Simulation summary

| crystal | case | theory | remark | result |
|---|---|---|---|---|
| La impurity at the Σ9 (114)[1$\bar{1}$0] symmetric tilt grain boundary in body-centered cubic Mo | solute concentration at the boundary of 1 atom/0.84 nm² | RPBE | only its sign in r2SCAN was checked against measurements | Δ(2γ_int) per solute atom in the Rice-Wang model, solute at its most stable site on either fracture surface (negative = embrittling) -1.89 eV |
| Cu (Si site) at the Si-term. CoSi$_{2}$(111)/Si-term. 3C-SiC(111) coincidence interface | one solute atom per 1.10 nm², with SiC strained 1.5% and 1.5% to fit a 9:13 surface-cell match at 13.9° rotation | r2SCAN | this method missed its lab check; an idealized interface, with no sites tried inside the SiC | Rice-Wang embrittlement energy per solute atom, signed negative for embrittlers and positive for cohesion enhancers, solute ending up on the CoSi$_{2}$ fracture surface 0.14 eV; ΔW$_{sep}$ (solute on the CoSi$_{2}$ fracture surface) 0.02 J/m2 |
| Ag substituting for Al at the Σ5 (310)[001] symmetric tilt grain boundary in RhAl with the CsCl structure | solute concentration at the boundary of 1 atom/0.84 nm² | PBEsol | not checked against measurements | Rice-Wang change in work of separation per solute atom, solute left in its as-cleaved position (negative if embrittling) 0.11 eV |
| Ga segregant at the Ti-terminated Mo(110)/TiN(111) coincidence interface | one solute atom per 0.98 nm², with TiN strained 0.2% and -2.7% to fit a 14:13 surface-cell match at 0.8° rotation | PBEsol | the same calculation in r2SCAN missed its lab check; an idealized interface, with no sites tried inside the TiN | ΔW$_{sep}$ per solute atom (Rice-Wang), solute on the Mo fracture surface, negative for embrittlement -0.80 eV |
| Ge-doped Rh Σ5 (310)[001] symmetric tilt grain boundary (fcc) | solute concentration at the boundary of 1 atom/0.91 nm² | r2SCAN | only its sign was checked against measurements | Rice-Wang change in work of separation per solute atom, solute left in its as-cleaved position (negative if embrittling) -0.89 eV; change in work of separation per unit area (solute left in its as-cleaved position) -0.16 J/m2 |
| Ru(0001)/Ti(0001) coincidence interface with a solute S atom | 1 solute per 1.01 nm², 16:13 surface unit cell match, twist angle 13.9°, Ti strain 2.2% and 2.2% | RPBE | the same calculation in r2SCAN missed its lab check; an idealized interface, with no sites tried inside the Ti; the conductor would break within itself first | ΔW$_{sep}$ per solute atom (Rice-Wang), solute on the Ru fracture surface, negative for embrittlement -1.92 eV |
| zirconium at the coincidence-lattice interface of iridium (111) with the tantalum-terminated (0001) face of WC-type TaN | one solute atom per 1.02 nm², with TaN strained 2.7% and 2.7% to fit a 16:13 surface-cell match at 13.9° rotation | r2SCAN | this method missed its lab check; an idealized interface, with no sites tried inside the TaN; the host has moments that may be an artifact; the conductor would break within itself first | Rice-Wang embrittlement energy per solute atom, signed negative for embrittlers and positive for cohesion enhancers, solute ending up on the TaN fracture surface 1.90 eV; ΔW$_{sep}$ (solute on the TaN fracture surface) 0.30 J/m2 |
| Mo at the Ir(111)/3C-SiC(111) coincidence interface with Si-terminated SiC | one solute atom per 0.77 nm², with SiC strained 1.9% and 1.9% to fit a 4:3 surface-cell match at 30° rotation | PBEsol | the same calculation in r2SCAN missed its lab check; an idealized interface, with no sites tried inside the SiC; the conductor would break within itself first; includes a transfer of charge that parted faces wouldn't have | Rice-Wang embrittlement energy per solute atom, signed negative for embrittlers and positive for cohesion enhancers, solute ending up on the SiC fracture surface 2.72 eV |
| Mo at the Ru(0001)/TiN(001) coincidence interface | one solute atom per 1.01 nm², with TiN strained 3.1% and -0.2% to fit a 16:11 surface-cell match at 4.3° rotation | r2SCAN | this method missed its lab check; an idealized interface, with no sites tried inside the TiN | Rice-Wang embrittlement energy per solute atom, signed negative for embrittlers and positive for cohesion enhancers, solute ending up on the TiN fracture surface 4.50 eV; ΔW$_{sep}$ (solute on the TiN fracture surface) 0.71 J/m2 |
| zirconium at the coincidence-lattice interface between Ru(0001) and the Ta-terminated (0001) face of WC-type TaN | one solute atom per 1.01 nm², with TaN strained 2.2% and 2.2% to fit a 16:13 surface-cell match at 13.9° rotation | RPBE | the same calculation in r2SCAN missed its lab check; an idealized interface, with no sites tried inside the TaN; the conductor would break within itself first | Rice-Wang embrittlement energy per solute atom, signed negative for embrittlers and positive for cohesion enhancers, solute ending up on the TaN fracture surface 0.41 eV |
| Te segregant at the coincidence interface between Cu(111) and β-Si$_{3}$N$_{4}$(0001) | one solute atom per 0.50 nm², with Si$_{3}$N$_{4}$ strained -0.3% and -0.3% to fit a 9:1 surface-cell match at 0° rotation | r2SCAN | this method missed its lab check; an idealized interface, with no sites tried inside the Si3N4; the conductor would break within itself first; the fracture surfaces are metastable | ΔW$_{sep}$ per solute atom (Rice-Wang), solute on the Cu fracture surface, negative for embrittlement -2.24 eV; segregation-induced change in ideal work of fracture per unit area, solute ending up on the Cu fracture surface -0.72 J/m2 |
| interfacial Mn at coincident Cu(111)/Mo(110) | 1 solute per 1.11 nm², 10:8 surface unit cell match, twist angle 5.3°, Mo strain 0.3% and -1.7% | RPBE | the same calculation in r2SCAN missed its lab check; an idealized interface, with no sites tried inside the Mo; the conductor would break within itself first | ΔW$_{sep}$ per solute atom (Rice-Wang), solute on the Cu fracture surface, negative for embrittlement 0.26 eV |
| W at the Ir/α-Al$_{2}$O$_{3}$ coincidence phase boundary, (111) plane of Ir against the Al-terminated (0001) plane of α-Al$_{2}$O$_{3}$ | one solute atom per 0.77 nm², with Al$_{2}$O$_{3}$ strained -1.1% and -1.1% to fit a 3:1 surface-cell match at 30° rotation | PBEsol | the same calculation in r2SCAN missed its lab check; an idealized interface, with no sites tried inside the Al2O3; the cell's two interfaces act on each other across the thin layer | ΔW$_{sep}$ per solute atom (Rice-Wang), solute on the Ir fracture surface, negative for embrittlement 0.06 eV |
| Cu at the Σ5 (310)[001] symmetric tilt grain boundary in bcc W | one solute atom per 0.79 nm² | PBEsol | only its sign in r2SCAN was checked against measurements | Δ(2γ_int) per solute atom in the Rice-Wang model, solute at its most stable site on either fracture surface (negative = embrittling) -1.44 eV |
| Zr at the coincidence interface of Cu(111) with Ti(0001) | one solute atom per 0.66 nm², matched at 4:3 surface cells, rotated by 30°, Ti strained by -0.6% and -0.6% | PBEsol | the same calculation in r2SCAN missed its lab check; an idealized interface, with no sites tried inside the Ti; the conductor would break within itself first | ΔW$_{sep}$ per solute atom (Rice-Wang), solute on the Cu fracture surface, negative for embrittlement -0.17 eV |
| substitutional Ru (for Sc) at the Al$_{3}$Sc/wurtzite-AlN (111)/(000$\bar{1}$) coincidence interface, AlN N-terminated | one solute atom per 1.16 nm², with AlN strained 3.2% and 3.2% to fit a 4:13 surface-cell match at 13.9° rotation | r2SCAN | this method missed its lab check; an idealized interface, with no sites tried inside the AlN; the fracture surfaces are metastable; the conductor would break within itself first; includes a transfer of charge that parted faces wouldn't have | Rice-Wang embrittlement energy per solute atom, signed negative for embrittlers and positive for cohesion enhancers, solute ending up on the AlN fracture surface 2.03 eV; ΔW$_{sep}$ (solute on the AlN fracture surface) 0.28 J/m2 |
| W substituting for Al at the coincidence interface of Al3Sc(111) with N-terminated WC-type TaN(0001) | one solute atom per 0.87 nm², matched at 1:4 surface cells, rotated by 0°, TaN strained by -1.6% and -1.6% | RPBE | the same calculation in r2SCAN missed its lab check; an idealized interface, with no sites tried inside the TaN; a lower, rearranged form isn't counted; the conductor would break within itself first; the fracture surfaces are metastable | Rice-Wang embrittlement energy per solute atom, signed negative for embrittlers and positive for cohesion enhancers, solute ending up on the Al$_{3}$Sc fracture surface 0.39 eV |
| Mg substituting for Ti at the (113) twin boundary in C54 TiSi2 | one solute atom per 0.72 nm², with a the shortest axis and c the longest | r2SCAN | not checked against measurements; the fracture surfaces are metastable | Rice-Wang change in work of separation per solute atom, solute left in its as-cleaved position (negative if embrittling) -0.81 eV; change in work of separation per unit area (solute left in its as-cleaved position) -0.18 J/m2; E$_{seg}$^FS (substitutional in bulk TiSi$_{2}$ → as-cleaved surface site, negative = bound) -2.18 eV |
| Ni substituting for Cu at the (211) twin boundary in θ-CuAl2 | one solute atom per 0.74 nm² | r2SCAN | not checked against measurements | Δ(2γ_int) per solute atom in the Rice-Wang model, solute at its most stable site on either fracture surface (negative = embrittling) 0.04 eV; ΔW$_{sep}$ (solute at its lowest-energy fracture-surface site) 0.01 J/m2; free-surface segregation energy ΔE$_{seg}$^FS in CuAl$_{2}$, relative to the solute on a substitutional bulk site, for the most stable site on either fracture surface (negative = segregation favored) -0.14 eV |
| Ta at the Ir(111)/TiN(111) coincidence interface with N-terminated TiN | one solute atom per 1.02 nm², with TiN strained 0.8% and 0.8% to fit a 16:13 surface-cell match at 13.9° rotation | PBEsol | the same calculation in r2SCAN missed its lab check; an idealized interface, with no sites tried inside the TiN | ΔW$_{sep}$ per solute atom (Rice-Wang), solute on the Ir fracture surface, negative for embrittlement 0.62 eV |
| interfacial Nb at coincident Cu(111)/Ru(0001) | 1 solute per 0.72 nm², 13:12 surface unit cell match, twist angle 16.1°, Ru strain -2.7% and -2.7% | r2SCAN | this method missed its lab check; an idealized interface, with no sites tried inside the Ru; the conductor would break within itself first | ΔW$_{sep}$ per solute atom (Rice-Wang), solute on the Ru fracture surface, negative for embrittlement 0.39 eV; segregation-induced change in ideal work of fracture per unit area, solute ending up on the Ru fracture surface 0.09 J/m2 |
| C_Si at the coincidence-site interface between C54 TiSi$_{2}$(001) and bcc-Ta(110) | solute areal density 1/(1.18 nm²), lattice-matched with 6:15 surface cells at a relative rotation of 10.7°, Ta lattice strained 1.6% and 0.2%, lattice parameters ordered a < b < c | PBEsol | the same calculation in r2SCAN missed its lab check; an idealized interface, with no sites tried inside the Ta; a lower, rearranged form isn't counted; the conductor would break within itself first | Rice-Wang embrittlement energy per solute atom, signed negative for embrittlers and positive for cohesion enhancers, solute ending up on the TiSi$_{2}$ fracture surface -0.66 eV |
| Al-site Cl at the coincidence interface of RuAl(110) on O-terminated α-quartz SiO$_{2}$(0001) | one solute atom per 1.26 nm², with SiO$_{2}$ strained 1.1% and -1% to fit a 10:6 surface-cell match at 0° rotation | RPBE | the same calculation in r2SCAN missed its lab check; an idealized interface, with no sites tried inside the SiO2; the partner has distorted; the host has moments that may be an artifact; the interface was relaxed in a higher electronic state; a lower, rearranged form isn't counted; the conductor would break within itself first; the fracture surfaces are metastable; the bare oxygen-rich face may have a lower form | Rice-Wang embrittlement energy per solute atom, signed negative for embrittlers and positive for cohesion enhancers, solute ending up on the RuAl fracture surface -1.65 eV |
| Co at the Σ9 symmetric tilt grain boundary with [1$\bar{1}$0] tilt axis and (114) habit plane in fcc Ir | solute concentration at the boundary of 1 atom/1.25 nm² | RPBE | only its sign in r2SCAN was checked against measurements; the parted cell's thin grains changed as it relaxed | Δ(2γ_int) per solute atom in the Rice-Wang model, solute at its most stable site on either fracture surface (negative = embrittling) -0.21 eV |